Calculated properties

PBEsol at r2SCAN's lattice run on hexagonal La2O3 in P-3m1, Si on La's site next to Sr on La's site, charge -2, C1 symmetry (remark: the structure may be metastable in r2SCAN) finished: mean separation of the defect's silicon atom from 2 neighbouring oxygen atoms = 1.733 Å